First-principles data

With GGA-PBEsol, we obtain for orthorhombic Fe₂AlGe (Fmm2, orthorhombic) (non-spin-polarized) a volume of 11 Å³/atom.
Calculations on Ti2Co4AlCu (P4/mmm) (at 10 GPa) with r²SCAN yield a volume of 11 Å³/atom.
Calculations on tetragonal Ti₂Co₅NiAl₄ (I4/mmm, tetragonal) with HSE yield a volume of 12 Å³/atom.
Calculations on Co2Ag2Ir3 (Cm) (+1.6% biaxial strain in the (001) plane) with SevenNet-0 (machine-learned potential) (remark: doubtful: it relaxed to a cell whose proportions differ from the given one's by over 8%) yield a volume of 15 Å³/atom.